Computed values

Compound  Symmetry  Case  Functional  Density of states within about 0.4 eV of the Fermi level [states/eV per atom]
LaYBi2  R-3m  neutral lithium interstitial, 28-atom supercell  DFT (PBEsol)  0.201